Simulation summary

crystal; space group; system; method; remark; result
intermetallic CoNi3; #187; (11-20) facet, 3.7 Å film; PBEsol+DMFT; -; "largest persistent d-electron local moment in the paramagnet 1.694 μ_B; largest equal-time local magnetic moment of any d shell 1.910 μ_B"
indium gallium copper oxide (InGaCuO4); #8; -; PBEsol+DMFT; -; "largest persistent d-electron local moment in the paramagnet 0.905 μ_B; largest equal-time local magnetic moment of any d shell 0.956 μ_B"
cobalt aluminum silicide (CoAlSi); #216; neutral Vac_{Si} defect, 24-atom cell; PBEsol+DMFT; -; "largest persistent d-electron local moment in the paramagnet 0.128 μ_B; largest equal-time local magnetic moment of any d shell 1.306 μ_B"
calcium nickel oxide (CaNi4O8); #166; P_{O} defect (site 2 of 2), 3.12% P; PBEsol+DMFT; -; "largest persistent d-electron local moment in the paramagnet 1.772 μ_B; largest equal-time local magnetic moment of any d shell 1.840 μ_B"
columbite TiO2; -; Cu_{Ti} defect, 1 in 8; PBEsol+DMFT; -; "largest persistent d-electron local moment in the paramagnet 0.382 μ_B; largest equal-time local magnetic moment of any d shell 0.986 μ_B"
tantalum selenide (TaSe3); #11; Pd_{Ta} defect (site 2 of 2), 1 in 8; PBEsol+DMFT; -; "largest persistent d-electron local moment in the paramagnet 0.031 μ_B; largest equal-time local magnetic moment of any d shell 0.903 μ_B"
VZr2CN2; #156; -; PBEsol+DMFT; -; "largest persistent d-electron local moment in the paramagnet 0.361 μ_B; largest equal-time local magnetic moment of any d shell 1.830 μ_B"
vanadium gold sulfide (V2AuS4); #44; -; PBEsol+DMFT; -; "largest persistent d-electron local moment in the paramagnet 0.478 μ_B; largest equal-time local magnetic moment of any d shell 1.848 μ_B; mass enhancement factor 1.539"
TiSbP3; Pm; -; PBEsol+DMFT; -; "largest persistent d-electron local moment in the paramagnet 0.202 μ_B; largest equal-time local magnetic moment of any d shell 1.617 μ_B; mass enhancement factor 1.143"
intermetallic CrRh3; #221; vanadium dopant on a Cr site, 1 in 8; PBEsol+DMFT; -; "largest persistent d-electron local moment in the paramagnet 1.677 μ_B; largest equal-time local magnetic moment of any d shell 2.639 μ_B"
vanadium manganese bromide (V2MnBr6); #12; -; PBEsol+DMFT; not the ground state; "largest persistent d-electron local moment in the paramagnet 4.871 μ_B; largest equal-time local magnetic moment of any d shell 4.884 μ_B"
hafnium molybdenum carbide (Hf2Mo2C3); #12; (0 0 1) facet, 10.4 Å film; PBEsol+DMFT; -; "largest persistent d-electron local moment in the paramagnet 0.253 μ_B; largest equal-time local magnetic moment of any d shell 1.764 μ_B; mass enhancement factor 1.127"
intermetallic IrRhCo2Al4; #123; -; PBEsol+DMFT; -; "largest persistent d-electron local moment in the paramagnet 0.247 μ_B; largest equal-time local magnetic moment of any d shell 1.360 μ_B; mass enhancement factor 1.421"
B2 FeSi; -; Sn_{Fe} defect, 1 in 16; PBEsol+DMFT; -; "largest persistent d-electron local moment in the paramagnet 0.309 μ_B; largest equal-time local magnetic moment of any d shell 1.629 μ_B"
L21 CuNi2Sb; -; (1 1 0) facet, 4.2 Å film; PBEsol+DMFT; -; "largest persistent d-electron local moment in the paramagnet 0.152 μ_B; largest equal-time local magnetic moment of any d shell 0.976 μ_B; mass enhancement factor 1.559"
NiS6F2; #12; Co_{Ni} defect, 1 in 4; PBEsol+DMFT; not the ground state; "largest persistent d-electron local moment in the paramagnet 2.911 μ_B; largest equal-time local magnetic moment of any d shell 2.933 μ_B"
YVGe; P4/nmm; (001) surface, 7.6 Å film; PBEsol+DMFT; -; "largest persistent d-electron local moment in the paramagnet 0.328 μ_B; largest equal-time local magnetic moment of any d shell 1.901 μ_B; mass enhancement factor 1.193"
hafnium niobium oxide (HfNbO4); #113; -; PBEsol+DMFT; -; "largest persistent d-electron local moment in the paramagnet 0.661 μ_B; largest equal-time local magnetic moment of any d shell 1.488 μ_B"
chromium niobium titanium nitride (Cr3NbTi2N6); #156; neutral Vac_{N} defect (site 3 of 6), 48-atom cell; PBEsol+DMFT; -; "largest persistent d-electron local moment in the paramagnet 2.646 μ_B; largest equal-time local magnetic moment of any d shell 2.981 μ_B"
zirconium vanadium nitride (Zr4VN4); #87; (1 0 1) facet, 7.6 Å film; PBEsol+DMFT; -; "largest persistent d-electron local moment in the paramagnet 0.801 μ_B; largest equal-time local magnetic moment of any d shell 1.986 μ_B; mass enhancement factor 1.345"
MnScAsO; #129; -; PBEsol+DMFT; -; "largest persistent d-electron local moment in the paramagnet 3.118 μ_B; largest equal-time local magnetic moment of any d shell 3.385 μ_B"
titanium tantalum oxide (TiTaO4); -; (010)-oriented film, about 11 Å thick (on the ordered crystal's own axes); PBEsol+DMFT; -; "largest persistent d-electron local moment in the paramagnet 0.908 μ_B; largest equal-time local magnetic moment of any d shell 1.344 μ_B"
calcium nickel oxide (CaNi2O5); #59; -; PBEsol+DMFT; -; "largest persistent d-electron local moment in the paramagnet 1.017 μ_B; largest equal-time local magnetic moment of any d shell 1.408 μ_B"
C14 Fe2Hf; #194; -; PBEsol+DMFT; -; "largest persistent d-electron local moment in the paramagnet 0.935 μ_B; largest equal-time local magnetic moment of any d shell 2.028 μ_B; mass enhancement factor 2.131"
intermetallic Nb3Au; #223; vanadium dopant on a Nb site, 8.33% V; PBEsol+DMFT; -; "largest persistent d-electron local moment in the paramagnet 1.137 μ_B; largest equal-time local magnetic moment of any d shell 2.166 μ_B"
SnNi4GeS8; #216; -; PBEsol+DMFT; -; "largest persistent d-electron local moment in the paramagnet 0.581 μ_B; largest equal-time local magnetic moment of any d shell 1.187 μ_B; mass enhancement factor 2.076"
calcium hafnium sulfide (CaHf4S8); #166; Nb_{Hf} defect (site 1 of 2), 1 in 8; PBEsol+DMFT; -; "largest persistent d-electron local moment in the paramagnet 0.290 μ_B; largest equal-time local magnetic moment of any d shell 1.730 μ_B"
VWS3Se; #156; Sb_{S} defect (site 1 of 6), 1 in 18; PBEsol+DMFT; -; "largest persistent d-electron local moment in the paramagnet 0.543 μ_B; largest equal-time local magnetic moment of any d shell 1.860 μ_B"
intermetallic Pd9NiSn2; #123; -; PBEsol+DMFT; not the ground state; "largest persistent d-electron local moment in the paramagnet 0.631 μ_B; largest equal-time local magnetic moment of any d shell 1.049 μ_B"
intermetallic RuRh3; #194; (0001) facet, 4.3 Å film; PBEsol+DMFT; -; "largest persistent d-electron local moment in the paramagnet 0.419 μ_B; largest equal-time local magnetic moment of any d shell 1.716 μ_B; mass enhancement factor 1.339"
CuBeSeTe; #9; -; PBEsol+DMFT; -; "largest persistent d-electron local moment in the paramagnet 0.018 μ_B; largest equal-time local magnetic moment of any d shell 0.367 μ_B; mass enhancement factor 1.004"
intermetallic MnPt3; #194; (0001) facet, 9.0 Å film; PBEsol+DMFT; -; "largest persistent d-electron local moment in the paramagnet 4.016 μ_B; largest equal-time local magnetic moment of any d shell 4.109 μ_B"